Calculated properties

| formula | symmetry | system | method | remark | result |
|---|---|---|---|---|---|
| Mo3TiZr2N6 | No. 149 | neutral N vacancy defect (Vac(N)), 36-atom cell | hybrid DFT (HSE06) | doubtful: the cells may differ in a second way, such as a distortion that only some of them made, so their differences needn't come from the stated change | density of states within about 0.4 eV of the Fermi energy 0.223 states/eV per atom |
| InAlRu2LaB | No. 99 | - | DFT-PBEsol | - | density of states within about 0.4 eV of the Fermi energy 0.409 states/eV per atom; alloy formation enthalpy from the P4/mmm parent compounds LaRu2Al2B and LaRu2In2B -19.88 meV/atom |
| ordered Zr0.75Ti0.25As | No. 156 | - | DFT-PBEsol | - | density of states within about 0.4 eV of the Fermi energy 0.383 states/eV per atom |
| ordered Hf0.5Ti0.5Te2 | No. 10 | Y at the Hf position (Y(Hf)), 1 in 4 | HSEsol | - | density of states within about 0.4 eV of the Fermi energy 0.170 states/eV per atom |